Simulation summary

Q: What does r²SCAN+rVV10 with HSE06 band edges give for hexagonal Sc<sub>5</sub>Si<sub>3</sub>(0001)/trigonal La<sub>2</sub>O<sub>3</sub>(01-11), coincidence cell 2 (remark: this method failed a lab check: a barrier's change between two metals on one substrate)?
A: The electron injection barrier is 1.48 eV and the hole injection barrier is 3.79 eV.